Computed values

With PBEsol, we obtain for Ga substituting for Hg in Rb2HgO2 in I4/mmm (1 in 9) a total spin magnetic moment of the cell of 1 Bohr magnetons and a largest single-site spin moment (m$_{max}$) of 0.122 Bohr magnetons.
With N12, we obtain for neutral V$_{H}$ (6-fold site) in La$_2$PoH$_4$ in R$\bar{3}$m, No. 166 (cell size N$_{atoms}$ = 49) a total spin magnetic moment of the cell of 1 Bohr magnetons and a largest single-site spin moment (m$_{max}$) of 0.087 Bohr magnetons.
With r2SCAN, we obtain for neutral v$_{Fe}$ in iron(III) vanadate-IV (cell size N$_{atoms}$ = 24) (remark: not the ground state) a total spin magnetic moment of the cell of 12 Bohr magnetons and a largest single-site spin moment (m$_{max}$) of 3.914 Bohr magnetons.
Calculations on Ti$_{Sc}$ in orthorhombic perovskite scandium orthoaluminate (1 out of 8) with BEEF-vdW yield a total spin magnetic moment of the cell of 0.999 Bohr magnetons and a largest single-site spin moment (m$_{max}$) of 0.878 Bohr magnetons.